We ran PBE+D3(BJ) on Bi(Pt) (site 2 of 2) in trigonal PtSnS₂Se₂ in P3m1, trigonal (with 25% bismuth) (remark: doubtful) and found that its net spin moment of the cell is 0.117 μB and its largest spin moment on one atom is 0.056 μB. When the (0001) alpha-quartz silica surface (5.5 Å slab) is calculated with HSEsol, the electron affinity is 4.45 eV. In experiments on SiO2 (amorphous), the electron affinity is 0.9 eV (298 K). We ran PBE+D3(BJ) on V(Sb)⁰ (next to 3 Al and 1 Ga) in rhombohedral ordered Ga₀.₅Al₀.₅Sb in R3m, rhombohedral (28-atom simulation cell, with respect to the elemental phases) (remark: doubtful: it includes the strain energy of another functional's geometry) and found that its defect formation energy is 3.27 eV. We ran r2SCAN on the (100) orthorhombic NiPdSi₂ surface in Pmn2₁, orthorhombic (10.2 Å slab) and found that its work function is 4.72 eV. When As(P) (site 4 of 5) in trigonal Mo₃WTaP₅ in P3m1, trigonal (1-in-20 replacement) is calculated with LDA, the density of states within about 0.4 eV of the Fermi level is 0.407 states/eV per atom. We ran optB88-vdW on the (100) orthorhombic CoRh surface in Pmmn, orthorhombic (9.1 Å slab) and found that its work function is 4.51 eV. When rhombohedral ZrCdS₃ in R-3c, rhombohedral is calculated with LDA, the energy of formation is -1.19 eV per atom. When trigonal FeZnTe₂ in P-3m1, trigonal is calculated with PET-OMat-S (machine-learned potential), the volume is 20.2 Å³ per atom. When an atomically thin sheet of rhombohedral Bi₂Te₂Se in R-3m, rhombohedral (3-layer-thick film) is calculated with PBE+D3(BJ), the ionization potential is 5.02 eV. We ran LDA on V(Cl)⁰ in a sheet of AlCl₃ (aluminum chloride) (simulation box of 32 atoms) and found that its net spin moment of the cell is 1 μB and its largest spin moment on one atom is 0.317 μB. When Geᵢ⁰ in phenacite-type germanium nitride (simulation box of 28 atoms) is calculated with PBEsol, the largest shift of a host atom is 0.062 Å. When the (11-20) surface of Ga2SbBi in R3m (8.9 Å film) is calculated with PET-OMat-S (machine-learned potential), the surface energy is 0.36 J/m². When Co(Fe)⁰ (next to 3 Co, 6 Fe, 3 Ni and 2 Pt) in trigonal NiPtCoFe₃ in P3m1, trigonal (36-atom simulation cell, with respect to the elemental phases) is calculated with PET-OMat-S (machine-learned potential), the defect formation energy is -0.10 eV. We ran PBEsol on monoclinic ZnMg₅O₆ in C2/m, monoclinic and found that its theoretical smallest direct gap is 3.345 eV. We ran BLYP on the (100) surface of ZrO2 in P42/nmc (5.4 Å film) (remark: doubtful: it includes the strain energy of another functional's geometry) and found that its surface energy is 1.41 J/m². In the lab, ZrO2 (tetragonal, P42/nmc) shows a mean surface energy of 0.9 J/m² (nanostructure, surface enthalpy, nanocrystalline samples, area from XRD crystallite size, oxide melt solution calorimetry). We ran WC on Cl(O) (next to 1 Si and 2 Ti) in orthorhombic TiSiO₄ (titanium orthosilicate) in Cmmm, orthorhombic (1-in-16 replacement) (remark: doubtful: it includes the strain energy of another functional's geometry) and found that its substitution energy is 4.31 eV. When the (11-20) trigonal ZnCuS₂ surface in P3m1, trigonal (7.3 Å slab) is calculated with PBEsol, the work function is 5.86 eV. When FeSbO4 in I41md is calculated with PBE, the lattice constant a is 6.675 Å, the lattice constant c is 6.078 Å, the density is 5.926 g/cm³, the mean distance to the nearest neighbour is 1.936 Å and the shortest distance between two atoms is 1.880 Å. Measurements on FeSbO4 (rutile, P42/mnm) find a density of 6 g/cm³ (powder). We ran PBEsol+D3 on Te(Cl) in tetragonal BaK₃Se₂Cl in P4/mmm, tetragonal (1-in-4 replacement) (remark: doubtful: it includes the strain energy of another functional's geometry) and found that its substitution energy is 3.28 eV. When the (110) tetragonal Sn₂Ag surface in I4/mmm, tetragonal (9.1 Å slab) is calculated with PET-MAD-S 1.6 (machine-learned potential), the surface energy is 0.47 J/m². When the (010) surface of Mg3ZnO4 in C2/m (6.0 Å film) is calculated with PBE, the mean distance to the nearest neighbour is 2.005 Å, the distance between the film's outermost nuclei is 4.575 Å and the shortest distance between two atoms is 1.984 Å. We ran PBE+D3(BJ) on N substituting for S (site 1 of 5) in Hf2Sn2Se3S5 in P1 (1 in 10) and found that its theoretical widest gap near the Fermi level is 0.470 eV and its theoretical gap between filled and empty levels is 0.000 eV. We ran MEAM (force field) on the (001) monoclinic PdCo surface in C2/m, monoclinic (17.5 Å slab) and found that its surface energy is 2.03 J/m². We ran PBEsol on Zr(Nb) (site 2 of 3) in trigonal NbSiC₂ in P3m1, trigonal (1-in-9 replacement) and found that its density of states within about 0.4 eV of the Fermi level is 0.350 states/eV per atom.